First-principles data

* rock-salt AgF (space group Fm-3m): PBE0 (remark: without LO-TO splitting) highest zone-center phonon frequency 161 cm⁻¹ [experimental value: zone-centre TO phonon = 5.1 THz (NaCl structure)]
* B$_{3}$NO$_{10}$Pb$_{3}$ (space group Pnma): DFT (PBEsol) formation energy -1.7 eV per atom